Calculated properties

With r2SCAN, we obtain for Ni on Ti's site in TiSi2 (Fddd) a Bader charge on Ni of -0.16 e, a Ni magnetic moment of 0.0 Bohr magnetons, a relaxation volume ΔV_rel of -5.2 Å³, a nearest Ni–Si separation of 2.50 Å and a nearest Ni–Ti separation of 3.21 Å. Calculations on nickel diffusion by exchange with a vacancy in orthorhombic Mo2C (molybdenum hemicarbide) (Pbcn) (substituting for Mo, with an Mo vacancy partner, cell setting a < c < b) with r2SCAN yield a Bader charge on Ni at the saddle point of 0.18 e, a Ni magnetic moment at the saddle point of 0.0 Bohr magnetons, a defect relaxation volume in the saddle-point configuration of -9.8 Å³, a shortest Ni–C separation in the transition-state geometry of 1.90 Å and a shortest Ni–Mo separation in the transition-state geometry of 2.47 Å. With r2SCAN on r2SCAN+rVV10 geometries, we obtain for a surface Ni atom (bonded to 6 Al and 4 Ni, and to C of the adsorbate; level with the adsorbate-free surface's top heavy atom; one of 2 alike) beside intact adsorbed Cr(CO)6 on bare (110) face of NiAl (θ = 1.08 nm⁻²) (remark: at best metastable, as a reacted form is lower) a net Bader charge of the nickel atom in the ground state of -1.21 e and an atoms-in-molecules (AIM) charge on Ni with the core vacancy present and its charge counted of -0.56 e. With r2SCAN on r2SCAN+rVV10 geometries, we obtain for a surface Ni atom (bonded to 3 Si, and to N of the adsorbate; level with the adsorbate-free surface's top heavy atom) beside intact adsorbed NO on bare (010) surface of NiSi (space group Pnma, b < a and b < c) (θ = 0.89 nm⁻²) (remark: the thin slab distorts; the surface is metastable, as it has a lower form; at best metastable, as a reacted form is lower) a net Bader charge of the nickel atom in the ground state of -0.19 e and an atoms-in-molecules (AIM) charge on Ni with the core vacancy present and its charge counted of 0.12 e. Calculations on a surface Ni atom (bonded to 12 Ni; 2.0 Å below the surface's top heavy atom; one of 16 alike) of clean Ni(111) surface with r2SCAN on r2SCAN+rVV10 geometries yield a net Bader charge of the nickel atom in the ground state of 0.03 e, an atoms-in-molecules (AIM) charge on Ni with the core vacancy present and its charge counted of 0.19 e, a ground-state spin moment on the nickel atom of 0.76 Bohr magnetons and a local spin moment of Ni in the presence of the core hole of -0.06 Bohr magnetons. Calculations on one Ni atom on free-standing monolayer 1H-MoS2 with a 21.8° tilt boundary of pentagons and heptagons, with Mo-Mo bonds (where it lands) with r2SCAN+rVV10 yield a Bader charge of Ni of 0.10 e, a Hirshfeld spin moment of Ni of 0.06 Bohr magnetons, a total spin moment of the cell of 0 Bohr magnetons, a closest Ni–S distance of 2.16 Å and a closest Ni–Mo distance of 2.48 Å. Calculations on lone nickel adatom on suspended monolayer 1H-WSe2 with one W vacancy and its entire first Se coordination shell of six atoms also vacant (adatom at its binding site) with r2SCAN+rVV10 yield a Bader charge of Ni of -0.07 e, a Hirshfeld spin moment of Ni of 1.16 Bohr magnetons, a total spin moment of the cell of 2 Bohr magnetons and a closest Ni–W distance of 2.45 Å. With r2SCAN, we obtain for an added Ni atom in a-Ni50Zr50 (relaxed from the largest voids, site-averaged) (remark: a learned potential made the glass) a Bader charge of Ni at the saddle point of the lowest-barrier hop of -1.06 e, a VB(Ni) at the TS of the lowest-Ea hop of 16.5 Å³, a magnetic moment of Ni at the easiest hop's saddle of 0.0 Bohr magnetons and a minimum Ni–neighbour separation at the saddle point of the most facile hop of 2.35 Å.